DFT results

Q: What does BEEF-vdW give for rhombohedral Gd3O4I in R-3m, No. 166?
A: The formation energy is -3.14 eV per atom.

Q: What does DFT (r2SCAN) give for tetragonal SrHgSnS4 in I-4, No. 82?
A: The formation energy is -0.96 eV per atom.

Task: estimate the HSE06+D3 result for tetragonal HgIn2Se4 in I-4, No. 82.
Answer: formation energy -0.56 eV per atom

Task: estimate the DFT (r2SCAN) result for tetragonal LaAlSi in P4/nmm, No. 129.
Answer: formation energy -0.49 eV per atom

Q: What does r2SCAN+D4 give for β-NbON?
A: The formation energy is -2.06 eV per atom.

Q: What does DFT (r2SCAN) give for LiYPtSb in F-43m?
A: The formation energy is -0.81 eV per atom.

Q: What does DFT (r2SCAN) give for scheelite-type CaMoO4 in I41/a, No. 88?
A: The formation energy is -2.75 eV per atom.
In the lab, it shows a formation enthalpy of -1544.6 kJ/mol (298 K).

Task: estimate the DFT (r2SCAN) result for cubic ThNi4In in F-43m, No. 216.
Answer: formation energy -0.34 eV per atom

Task: estimate the DFT (r2SCAN) result for tetragonal Sr2CoO4 in I4/mmm, No. 139.
Answer: formation energy -2.30 eV per atom

Q: What does r2SCAN+rVV10 give for cubic AcPt3S4 in Pm-3n, No. 223?
A: The formation energy is -1.05 eV per atom.

Q: What does DFT (r2SCAN) give for monoclinic CuMgO2 in C2/m, No. 12?
A: The formation energy is -1.82 eV per atom.

Q: What does DFT (PBE) give for cubic Li2PbSn in Fm-3m, No. 225?
A: The formation energy is -0.30 eV per atom.

Q: What does DFT (r2SCAN) give for SmNi4Si in Cmmm?
A: The formation energy is -0.56 eV per atom.

Task: estimate the DFT (PBE) result for trigonal CsCu3Au6 in P-31m, No. 162.
Answer: formation energy -0.04 eV per atom

Q: What does DFT (PBE) give for tetragonal MgCr2Ge2 in I4/mmm, No. 139?
A: The formation energy is 0.08 eV per atom.

Q: What does DFT (PBE) give for tetragonal LaOs2P2 in I4/mmm, No. 139?
A: The formation energy is -0.78 eV per atom.